## hexagonal La2O3 in P-3m1, Zr on La's site next to interstitial O, charge 0, spin 1/2, about Cs symmetry, nucleus: La with 7 O at 2.37 to 2.71 Å, 2.55 Å from the atom with the most spin, mean of 2 alike
r²SCAN on HSE06 geometries results
remark: this charge is never the stable one; the isotropic part lacks core polarization
¹³⁹La isotropic hyperfine coupling constant: -12.3 MHz
¹³⁹La dipolar hyperfine term A_dip (A∥ = A_iso + 2A_dip): 1.19 MHz